First-principles data

## triclinic Mo₂S₈TiV (P1̄, triclinic)
DFT-LDA results
density of states within about 0.4 eV of the Fermi energy: 0.614 states/eV per atom
maximum local spin moment: 0.001 μB

## ZrNbC2 (R-3m), neutral Nb-on-Zr antisite, 28-atom cell
GGA-PBE results
density of states within about 0.4 eV of the Fermi energy: 0.324 states/eV per atom